Within r2SCAN, tetragonal Hg2ZnS2Se (I4mm) (in the Cd2ZnS2Se lattice) is found to have a density of states within about 0.2 eV of the Fermi level of 0.329 states/eV per atom.
PbHgSSe (P2/m) was studied in TPSS, where its density of states within about 0.2 eV of the Fermi level equals 0.238 states/eV per atom.
trigonal Fe3Al2Ge (P-3m1) (in the Fe3Al2Si lattice) was studied in r2SCAN-L, where its density of states within about 0.2 eV of the Fermi level equals 0.827 states/eV per atom, its spin polarisation near the Fermi level equals -56.78 % and its largest spin moment on one atom equals 0.417 μB.
Within HSE06, W4C3 (R-3m) is found to have a density of states within about 0.2 eV of the Fermi level of 0.373 states/eV per atom, a shear modulus (Hill average) of 146.8 GPa, a Young's modulus (Hill average) of 384.4 GPa, an elastic constant C11 of 517.6 GPa, an elastic constant C12 of 139.8 GPa and an elastic constant C13 of 305.8 GPa.
Within LDA, Co3Rh5 (P4/mmm) is found to have a density of states within about 0.2 eV of the Fermi level of 1.538 states/eV per atom, a spin polarisation near the Fermi level of 2.75 % and a largest spin moment on one atom of 1.224 μB.
Within PBEsol, hexagonal Ba2Zn2GeSn (P-6m2) (uniaxial strain ∥ [0001]: +1.5%) is found to have a density of states within about 0.2 eV of the Fermi level of 0.329 states/eV per atom and a uniaxial stress, positive in tension of 0.885 GPa.
WTa2S2Se4 (P3m1) was studied in rev-vdW-DF2, where its density of states within about 0.2 eV of the Fermi level equals 0.561 states/eV per atom.
tetragonal V5IrSi2 (P-4m2) was studied in PBEsol, where its density of states within about 0.2 eV of the Fermi level equals 0.648 states/eV per atom.
Within GW (G₀W₀@PBEsol), tetragonal TiRh (P4/mmm) is found to have a density of states within about 0.2 eV of the Fermi level of 1.058 states/eV per atom and a mean Fermi velocity of 3.734 10⁵ m/s.
tetragonal BaIrPb (P4/nmm) (external pressure of 2 GPa) was studied in PBEsol, where its density of states within about 0.2 eV of the Fermi level equals 0.701 states/eV per atom.
tetragonal Sr2AgAuBi2 (P-4m2) was studied in HSE06, where its density of states within about 0.2 eV of the Fermi level equals 0.021 states/eV per atom, its shear modulus (Hill average) equals 18.58 GPa, its Young's modulus (Hill average) equals 48.87 GPa, its elastic constant C11 equals 68.32 GPa, its elastic constant C12 equals 35.55 GPa and its elastic constant C13 equals 28.73 GPa.
Within HSE06, TiVIr6 (P-6m2) is found to have a density of states within about 0.2 eV of the Fermi level of 0.339 states/eV per atom.
cubic TaPtCoZn (F-43m) was studied in HSE06 (remark: not the ground state), where its density of states within about 0.2 eV of the Fermi level equals 0.058 states/eV per atom, its spin polarisation near the Fermi level equals 97.25 % and its largest spin moment on one atom equals 1.863 μB.
tetragonal Zr2NbSb (P4/mmm) was studied in optB88-vdW, where its density of states within about 0.2 eV of the Fermi level equals 0.627 states/eV per atom and its mean Fermi velocity equals 3.950 10⁵ m/s.
NbCu8 (I4/mmm) (on the lattice of NbRh8) was studied in PBEsol, where its density of states within about 0.2 eV of the Fermi level equals 0.717 states/eV per atom.
Within PBEsol, hexagonal InGeP (P63mc) is found to have a density of states within about 0.2 eV of the Fermi level of 0.386 states/eV per atom.
Pt4Cu3Ag2 (Imm2) was studied in vdW-DF, where its density of states within about 0.2 eV of the Fermi level equals 0.688 states/eV per atom.
hexagonal Hf2FeN (P63/mmc) was studied in HSE06, where its density of states within about 0.2 eV of the Fermi level equals 0.352 states/eV per atom, its spin polarisation near the Fermi level equals 39.35 % and its largest spin moment on one atom equals 2.621 μB.
Within AM05, monoclinic ZrTi2PtSi4 (Pm) (-0.8% equibiaxial strain in (001)) is found to have a density of states within about 0.2 eV of the Fermi level of 0.501 states/eV per atom.
hexagonal TiMoCo6 (P-6m2) was studied in rVV10, where its density of states within about 0.2 eV of the Fermi level equals 0.873 states/eV per atom.
Within r2SCAN-L, marcasite-type rhodium pernitride (uniaxial strain ∥ [010]: -0.8%) is found to have a density of states within about 0.2 eV of the Fermi level of 0.557 states/eV per atom.
Within TASK, monoclinic Nb6W (C2/m) is found to have a density of states within about 0.2 eV of the Fermi level of 1.133 states/eV per atom.
Within r2SCAN+rVV10, hexagonal Hf3Zr3Ge2Si (P-62m) is found to have a density of states within about 0.2 eV of the Fermi level of 0.441 states/eV per atom.
tetragonal ZrTa2Fe3 (P4/mmm) was studied in LDA, where its density of states within about 0.2 eV of the Fermi level equals 0.860 states/eV per atom, its spin polarisation near the Fermi level equals 58.32 % and its largest spin moment on one atom equals 0.779 μB.
Within HISS, hexagonal HoCo3B2 (P6/mmm) (remark: doubtful) is found to have a density of states within about 0.2 eV of the Fermi level of 0.699 states/eV per atom and a spin polarisation near the Fermi level of -69.54 %.
rhombohedral Ni5CuIn2 (R-3m) was studied in HSE06, where its density of states within about 0.2 eV of the Fermi level equals 0.441 states/eV per atom.
Within BLYP, orthorhombic Mg2Au2Ga (Immm) ((010)-plane biaxial strain: +3%, cell clamped out of plane) (remark: doubtful: it relaxed to a cell whose proportions differ from the given one's by over 8%) is found to have a density of states within about 0.2 eV of the Fermi level of 0.328 states/eV per atom, an energy relative to the unstrained cell of 13.39 meV/atom and a mean in-plane stress, positive in tension of 3.249 GPa.
rhombohedral Y2Ru3Au (R-3m) was studied in BEEF-vdW, where its density of states within about 0.2 eV of the Fermi level equals 1.184 states/eV per atom.
Within MS1, Mg4In3Cd (P4/mmm) is found to have a density of states within about 0.2 eV of the Fermi level of 0.356 states/eV per atom.
Within r2SCAN, tetragonal RuNi3Cu3 (I4mm) is found to have a density of states within about 0.2 eV of the Fermi level of 0.843 states/eV per atom, a spin polarisation near the Fermi level of -37.57 % and a largest spin moment on one atom of 0.760 μB.
trigonal Zr3Se2Te4 (P-3m1) was studied in HSE06+D3(BJ), where its density of states within about 0.2 eV of the Fermi level equals 0.210 states/eV per atom.
tetragonal YSc2InN (P4/mmm) (+1.5% equibiaxial strain in (100)) was studied in PBEsol, where its density of states within about 0.2 eV of the Fermi level equals 0.477 states/eV per atom, its energy relative to the unstrained cell equals 5.644 meV/atom and its mean in-plane stress, positive in tension equals 3.225 GPa.